DFT results

CoCu (space group P-6m2)
functional: GGA-PBEsol
ħω_p,ab: 6.770 eV
c-axis Drude plasma frequency: 5.653 eV
orientationally averaged ρλ figure of merit: 6.122 10⁻¹⁶ Ω m²
ρλ figure of merit for basal-plane transport: 5.341 10⁻¹⁶ Ω m²
ρ$_{0λ}$ along c: 8.654 10⁻¹⁶ Ω m²
Voigt-Reuss-Hill Poisson ratio ν$_{VRH}$: 0.333